Computed values

rhombohedral Nb2Zr2CN3 (space group R-3m) was studied in vdW-DF-cx, where its density of states within about 0.2 eV of the Fermi level equals 0.357 states/eV per atom.
Within PBEsol, hexagonal Ta3Ir3Ge2Si (space group P-62m) (remark: doubtful: the average over energy may be far from the value at the Fermi level itself, and can even change the other way) is found to have a density of states within about 0.2 eV of the Fermi level of 0.853 states/eV per atom.
trigonal ScAlSi2 (space group P-3m1) was studied in r2SCAN, where its density of states within about 0.2 eV of the Fermi level equals 0.233 states/eV per atom, its shear modulus (Hill average) equals 38.33 GPa, its Young's modulus (Hill average) equals 100.4 GPa, its elastic constant C11 equals 150.6 GPa, its elastic constant C12 equals 80.68 GPa and its elastic constant C13 equals 57.66 GPa.
Within HSE06, tetragonal Ba6InAu (space group I4/mmm) is found to have a density of states within about 0.2 eV of the Fermi level of 0.918 states/eV per atom.